| Formula | Space group | Functional | Optical absorption per unit volume of a small spherical particle in water between 400 and 700 nm [μm²/μm³] | Optical absorption per unit volume of a small spherical particle in water between 700 and 1350 nm [μm²/μm³] |
|---|---|---|---|---|
| hexagonal HfTaB₄ | P6/mmm, hexagonal | r²SCAN | 19 | 4.4 |
| monoclinic La₂Mg₃Ga₂ | C2/m, monoclinic | r²SCAN | 17 | 4.6 |
| monoclinic La₄GeAs₂S | P2/m, monoclinic | r²SCAN+rVV10 | 13 | 7.8 |
| orthorhombic Mg₃PtAg | Cmcm, orthorhombic | r²SCAN | 21 | 2.9 |